Computed values

[1-210] symmetric tilt grain boundary with boundary plane (40-41) in hcp Ru
functional: PBEsol + Landauer transport
remark: the same calculation in r2SCAN missed its lab check
specific resistance: 0.616 fΩ m²
mean electron reflection probability: 46.9 %
Landauer conductance per area: 0.7622 ×10¹⁵ S/m²

Pca2_1 ZrO2 (011) slab in vacuum (4 cation layers), polarized along c, with F⁻ adsorbates on the positive surface and fluorine substituted for oxygen on the negative, each at a coverage of 1 per 38 Å²
functional: LDA on r²SCAN+rVV10 geometries
remark: not checked against measurements
surface energy (mean of both faces, relative to the crystal and free HF and H2O at 0 K): 0.94 J/m²
energy relative to the bulk monoclinic (P21/c) phase and free HF and H2O at 0 K: 595.1 meV per cation
energy of the crystal that it was cut from relative to the bulk monoclinic (P21/c) phase: 40.1 meV per cation
vacuum level at the polarization's positive face minus that at its negative face: 1.67 eV

amorphous InGaZnO_x (In/Ga/Zn molar ratio 1/3/6), Zn atom (bonded to 4 O; 3.78 Å from the defect) at an O vacancy holding two H (charge 0; as two H on metals; the missing O was bonded to 1 Ga and 3 Zn; nearest metals Ga at 1.9 Å, Zn at 2.0 Å, Zn at 2.0 Å, Zn at 2.3 Å and Ga at 3.4 Å)
functional: r2SCAN
remark: not checked against measurements; a learned potential made the glass; with the core hole its sign may differ
initial-state Zn 1s binding-energy shift (relative to its element's mean in the defect-free film): -0.32 eV
initial-state Zn 1s binding-energy shift (relative to the same atom without the defect): -0.07 eV

N on O's site with added F near the interface of amorphous SiO2 on amorphous InGaZnO4 (model 2), 6.4 Å into the amorphous InGaZnO4 from interface 1
functional: HISS
remark: one site in one model; a metastable level in HSE06; the glass itself may hold the carrier; includes a wider rearrangement of the stack; the same calculation in HSE06 missed its lab check
transition level above valence band of amorphous InGaZnO4 (+1/0): 2.63 eV

dissociation of adsorbed SiH3CH2CHCH2 into adsorbed CH2CHCH2 and SiH3 on the Si-terminated NiSi2(111) surface
functional: optB88-vdW//rev-vdW-DF2
remark: the same calculation in rev-vdW-DF2 missed its lab check
activation barrier from the adsorbed reactant: 1.16 eV
energy of the transition state relative to the gas-phase reactant: 0.04 eV

interstitial H inside the layer in free-standing monolayer 1T-PtSe2
functional: dielectric-dependent range-separated hybrid r²SCAN
remark: such values missed their lab check
transition level above valence band (0/-1): 1.65 eV
transition level below conduction band (0/-1): 0.82 eV
transition level relative to the vacuum level (0/-1): -4.79 eV

monoclinic gallium oxide, C_O, 3-coordinate O site, mean O–Ga bond length 1.87 Å, spin-only moments 1 μB (charge +5) and 0 μB (charge +4)
functional: r2SCAN
remark: it has rearranged away from the named sites; the same atoms are lower as another defect; an unsure charge correction; one vibration describes it poorly; one charge would lose its carrier to a band; from an extrapolated curve; such values missed their lab check
Huang Rhys factor (charge +5, from the geometry of charge +4): 45

PH2 adsorbed on Mo/N-terminated β-Mo2N(001)
functional: rev-vdW-DF2
remark: this method missed its lab check; some starts fell apart, so it may be short-lived
formation energy (against PH3(g) and H2(g)): -1.71 eV

a-SiO2 with a surface OH coverage of 4.1 per nm², reaction O-H* + ZrCl4 → O-ZrCl3* + HCl, in-plane cell area 1.45 nm², pressure of the gas 10 Pa
functional: transition-state theory on ωB97M-V//r²SCAN+rVV10
remark: not checked against measurements; one patch of a glass that a learned potential made; the slab has a lower form
Arrhenius activation energy of desorption of the gaseous product (250 °C): 0.40 eV
log10 of the rate constant of desorption of the gaseous product in s⁻¹ (250 °C): 11.7

InGaZnO4 in the amorphous phase, Zn atom (neighbours O at 1.94, 1.94, 2.12, 2.16 and 2.49 Å; nearest metal Zn at 2.89 Å; 4.74 Å from the defect) at an O vacancy (charge +1; the missing O was bonded to 1 In, 1 Ga and 2 Zn; nearest metals Ga at 1.9 Å, Zn at 2.2 Å, Zn at 2.3 Å, In at 2.5 Å and Zn at 3.3 Å)
functional: HSE06 on r²SCAN geometries
remark: not checked against measurements; a learned potential made the glass; it may ionize in a larger cell; the isotropic part lacks core polarization; this form is never the stable one in HSE06
isotropic ⁶⁷Zn hyperfine coupling: 25.3 MHz
principal ⁶⁷Zn hyperfine value (smallest in size): 24.5 MHz
principal ⁶⁷Zn hyperfine value (middle in size): 24.9 MHz
principal ⁶⁷Zn hyperfine value (largest in size): 26.7 MHz

interstitial H in amorphous In-Zn oxide (In:Zn = 1:1), charge -1, with H bonded to Zn at 1.65 Å, Zn at 1.81 Å, and 2.47 Å from the nearest O
functional: r2SCAN
remark: a learned potential made the glass; this method's wavenumbers just missed their lab check
highest harmonic wavenumber of H: 1605 cm-1
Bader charge of H: -0.46 e

gaseous Mg(OAc)2⁻, doublet, anion of: bis(acetato)magnesium
functional: ωB97X-D3(BJ)
remark: the ion is at best metastable
Hirshfeld charge on the Mg atom: 0.05 e
Hirshfeld charge on each acetato ligand: -0.53 e
Hirshfeld spin population on the Mg atom: 0.84
Hirshfeld spin population on each acetato ligand: 0.08

two H sitting in one O vacancy of amorphous In-Ga-Zn oxide having In:Ga:Zn = 3:1:2
functional: HISS
remark: a learned potential made the glass; not checked against measurements; in r2SCAN it would probably ionise first at some sites; a larger cell would probably lower r2SCAN's barrier at some sites
standard deviation over sites of the lowest single-hop barrier (charge 0, from two H on metals to one H on metal and a hydroxyl): 0.26 eV

MgSiO3 glass, reaction Si-O + HF → Si-F + H-O of one molecule with one Si-O bond, at one 1.65 Å bond of the attacked SiO4 unit, selected for low transition-state energy, the leaving O bound to 1 Si and 2 Mg at 93° and 113° from the bond
functional: r²SCAN+rVV10
remark: this method missed its lab check on reaction energies; a learned potential made the glass; other bonds change too; the search is unsure in glasses with a metal; the molecule splits at another bond first
reaction energy (from the free gas and the empty glass, negative if favourable): -0.85 eV

amorphous In-Ga-Zn oxide (In:Ga:Zn = 1:1:4), H atom (of a hydroxyl; nearest O at 0.982 and 1.95 Å; its O has Zn at 2.02 Å (which has 4 O), Zn at 2.09 Å (4 O), In at 2.27 Å (5 O)) at an O vacancy holding two H (charge +2; as one H on metal and a hydroxyl; the missing O was bonded to 1 In and 3 Zn; nearest metals Zn at 1.9 Å, Zn at 2.0 Å, Zn at 2.4 Å, In at 2.6 Å and Ga at 3.1 Å)
functional: HSE06 on r²SCAN geometries
remark: such values missed their lab check, which had only other elements; a learned potential made the glass
quadrupole coupling C_Q of ²H: 0.246 MHz
field-gradient asymmetry η: 0.02

surface reaction AlBrI3* → AlI3* + Br* on the Al-terminated γ-TiAl(110) surface
functional: harmonic transition-state theory on rev-vdW-DF2
remark: this method missed its lab check on barriers; a reactant or product has no intact minimum
log10 of the forward rate constant in s⁻¹ (200 °C): 6.8
log10 of the forward rate constant in s⁻¹ (300 °C): 7.7
log10 of the forward rate constant in s⁻¹ (400 °C): 8.4

cleavage of one I atom from adsorbed SiI3 to form SiI2* and I* on the Sc/Si termination of ScSi(010) (axes chosen so that c < a < b)
functional: r²SCAN+rVV10//rev-vdW-DF2
remark: the same calculation in rev-vdW-DF2 missed its lab check; the program warned about an electronic state; the saddle is mainly another motion than the bond's breaking; a reactant or product has no intact minimum; further bonds break past the saddle
activation barrier from the adsorbed reactant: 0.25 eV

gas-phase dissociative ionization e⁻ + MoCl5(NMe3) → MoCl5⁺ + NMe3 + 2 e⁻
functional: B2GP-PLYP-D3(BJ)//ωB97X-D3(BJ)
remark: not checked against measurements
thermochemical threshold energy at 0 K: 9.90 eV

YF3 surface with (010) orientation, reaction Y(hfac)* + 2 F* → Y vacancy + YF2(hfac)(g) at a top Y atom (originally bonded to 8 F), surface unit cell of 1.66 nm²
functional: rev-vdW-DF2//r²SCAN+rVV10
remark: not checked against measurements
desorption energy of the etch product: 4.95 eV

4H-SiC (P63mc), B on C's site next to interstitial C, 4H polytype, charge -1, on the C site with 4 Si at 1.89 Å, atom: C with 1 B at 1.45 Å and 3 Si at 1.78 to 1.93 Å, part of the defect
functional: PBEsol ΔSCF on r²SCAN geometries
remark: such values missed their lab check
core-level C 1s binding-energy shift (relative to the mean over C's sites in the perfect crystal): -1.75 eV

polar orthorhombic (Pca21) HfO2 with Al on 6.25% of the cation sites, Sc on 6.25% of the cation sites and compensating vacancies on 3.12% of the O sites, stress-free, one quasi-random Hf28Al2Sc2O62 cell, uniform polarization reversal with the polar and spacer layers swapping roles
functional: PBEsol
remark: the same calculation in r2SCAN+rVV10 missed its lab check; real films switch at far lower fields
intrinsic coercive field from the path's steepest slope (forward): 10.9 MV/cm
intrinsic coercive field from the path's steepest slope (backward): 5.9 MV/cm

InAl7N8 (Cm), C_In, ordered alloy
functional: HSE06
remark: this method missed its lab check
highest stable charge: 1 e
lowest stable charge: -1 e

scission of the Si-N bond of Si(NH2)2F-NHSiH3 (a Si3N4 model cluster) by OH⁻ in aqueous solution, 1 further explicit water, etchant at 1 mol/L, associative path
functional: r²SCAN-D4/SMD//B3LYP-D4
remark: this method missed its lab check; in ωB97M-V/SMD it lies below a neighboring minimum, so is no barrier from that side; with so few waters the separated reactants lie too high, so the etchant seems too reactive
Gibbs energy of the second transition state relative to the separated reactants (H transfer, 25 °C): 6.1 kJ/mol
Gibbs energy of the third transition state relative to the separated reactants (Si-N breaks and H transfer, 25 °C): 10.0 kJ/mol

gaseous InCpCl2⁻, doublet, rearranged, anion of: dichloro(cyclopentadienyl)indium
functional: ωB97X-D3(BJ)
zero-point energy: 2.292 eV